monoclinic VS$_{3}$(102) surface [P2$_{1}$/m], a half-occupied layer of S termination above S, V, S, S, a half-occupied layer of S and S, from the bulk band edges by r²SCAN+rVV10 → electron affinity (EA) 4.47 eV
monoclinic La$_{2}$SiO$_{5}$(10$\bar{1}$) surface [C2/c], a half-occupied layer of O termination above O, from the bulk band edges by r2SCAN meta-GGA → electron affinity (EA) 1.00 eV
cubic ordered Sn$_{0.5}$Si$_{0.5}$F$_{3}$(111) surface [Fm$\bar{3}$m], a half-occupied layer of Sn termination above 3 F, from the bulk band edges by r2SCAN meta-GGA → electron affinity (EA) 2.23 eV
monoclinic SnF$_{2}$(10$\bar{1}$) surface, F termination above F, from the bulk band edges by HSE06 hybrid DFT → electron affinity (EA) 1.89 eV
Ba8Bi4OF2 [I4/mmm], (101) surface, ending in BaO over Ba, from the bulk band edges by r²SCAN+rVV10 → electron affinity (EA) 1.81 eV
monoclinic Fe$_{2}$TiO$_{5}$(100) surface [C2/c], O termination above Fe, O and TiO, from the bulk band edges by r²SCAN+U → electron affinity (EA) 4.38 eV
BiInO4 [P2/c], (110) surface, ending in 2 O over BiIn, from the bulk band edges by r2SCAN meta-GGA → electron affinity (EA) 7.33 eV
orthorhombic Sc$_{2}$TeSe$_{2}$(010) surface [Immm], Sc$_{2}$TeSe$_{2}$ termination above Sc$_{2}$TeSe$_{2}$, from the bulk band edges by HSE06 hybrid DFT → electron affinity (EA) 4.21 eV
triclinic C$_{6}$H$_{5}$K$_{2}$NaO$_{7}$(010) surface [P$\bar{1}$], K termination above 2 O, from the bulk band edges by r²SCAN+rVV10 → electron affinity (EA) -0.04 eV
orthorhombic Li$_{3}$PS$_{4}$(010) surface [Pmn2$_{1}$], Li$_{2}$S$_{2}$ termination above PS, from the bulk band edges by HSE06 hybrid DFT → electron affinity (EA) 2.83 eV
Y3ZrO6 [R-3], (01-12) surface, ending in YO2 over Y, from the bulk band edges by HSE06 hybrid DFT → electron affinity (EA) 3.09 eV
BiMnSnO6 [P42nm], (110) surface, ending in O over O, O and Bi2Mn2Sn2O6, from the bulk band edges by r2SCAN meta-GGA → electron affinity (EA) 6.13 eV
orthorhombic La$_{3}$BiSe$_{6}$(010) surface [Cmc2$_{1}$], Bi termination above 3 Se and 3 La, from the bulk band edges by HSE06 hybrid DFT → electron affinity (EA) 4.05 eV
scheelite-type ZrGeO$_{4}$(101) surface, O termination above Ge, O and O, from the bulk band edges by HSE06 hybrid DFT → electron affinity (EA) 3.26 eV
perovskite CaSnO$_{3}$(010) surface, CaO termination above O, from the bulk band edges by HSE06 hybrid DFT → electron affinity (EA) 1.76 eV
triclinic Bi$_{14}$MoO$_{24}$(1$\bar{1}$1) surface [P1], BiO termination above Bi$_{2}$O$_{3}$, from the bulk band edges by r2SCAN meta-GGA → electron affinity (EA) 2.29 eV
monoclinic HgZn$_{2}$Se$_{3}$(33$\bar{1}$) surface [Cc], Se termination above HgZn$_{2}$Se$_{2}$, from the bulk band edges by HSE06 hybrid DFT → electron affinity (EA) 4.61 eV
Ba2Mn2Sb2O [P63/mmc], (0001) surface, ending in BaO over Mn, from the bulk band edges by HSE06 hybrid DFT → electron affinity (EA) 0.71 eV
monoclinic Cu$_{2}$HgSiTeS$_{3}$(11$\bar{1}$) surface [Cm], a half-occupied layer of Hg termination above S, from the bulk band edges by HSE06 hybrid DFT → electron affinity (EA) 4.08 eV
3R-NbS$_{2}$(0001) surface, S termination above Nb, from the bulk band edges by HSE06 hybrid DFT → electron affinity (EA) 5.85 eV
cubic ordered In$_{0.875}$Al$_{0.125}$Sb(110) surface [F$\bar{4}$3m], In$_{3}$AlSb$_{4}$ termination above In$_{4}$Sb$_{4}$, from the bulk band edges by r²SCAN+rVV10 → electron affinity (EA) 4.44 eV
monoclinic BaSnO$_{2}$(100) surface [P2$_{1}$/c], O termination above Sn and O, from the bulk band edges by r2SCAN meta-GGA → electron affinity (EA) 3.51 eV
Ruddlesden–Popper Li$_{2}$La$_{2}$Ti$_{3}$O$_{10}$(101) surface, Li termination above O, from the bulk band edges by r2SCAN meta-GGA → electron affinity (EA) 3.75 eV
cubic PtAsP(210) surface [P2$_{1}$3], As termination above a half-occupied layer of Pt and P, from the bulk band edges by HSE06 hybrid DFT → electron affinity (EA) 4.23 eV
hexagonal SiP$_{2}$O$_{7}$(11$\bar{2}$0) surface [P6$_{3}$/m], a half-occupied layer of O termination above a half-occupied layer of O and O, from the bulk band edges by r2SCAN meta-GGA → electron affinity (EA) 3.85 eV
tetragonal HfTi$_{2}$Ni$_{4}$Sb$_{4}$(001) surface [I$\bar{4}$2m], 2 Ni termination above Sb, from the bulk band edges by r2SCAN meta-GGA → electron affinity (EA) 3.67 eV
monoclinic ordered Ba$_{0.2}$Sr$_{0.8}$O(31$\bar{2}$) surface [C2/m], BaSr$_{4}$O$_{5}$ termination above BaSr$_{4}$O$_{5}$, from the bulk band edges by r2SCAN meta-GGA → electron affinity (EA) 0.42 eV
CaMnSn [P4/nmm], (101) surface, ending in Sn over Mn, from the bulk band edges by r2SCAN meta-GGA → electron affinity (EA) 4.11 eV
monoclinic KC$_{6}$HO$_{4}$Cl$_{2}$·2H$_{2}$O(011) surface [P2$_{1}$/c], H (out of CHO) termination above O (out of CHO), H$_{2}$Cl (out of C$_{2}$H$_{2}$OCl), H, a half-occupied layer of O, C$_{2}$O (out of C$_{2}$H$_{2}$OCl), HO, CH (out of CHO), C, 2 O, HO, C$_{2}$HCl, CO (out of CHO) and KO, from the bulk band edges by r²SCAN+rVV10 → electron affinity (EA) 4.40 eV
rhombohedral Ti$_{2}$FeNiSb$_{2}$(0001) surface [R3m], Ti termination above Fe, from the bulk band edges by HSE06 hybrid DFT → electron affinity (EA) 2.42 eV
HfZrO4 [P21], (001) surface, ending in O over O and Hf, from the bulk band edges by r2SCAN meta-GGA → electron affinity (EA) 3.36 eV
Bi6ZnO8(SO4)2 [C2], (100) surface, ending in O over O, from the bulk band edges by HSE06 hybrid DFT → electron affinity (EA) 2.34 eV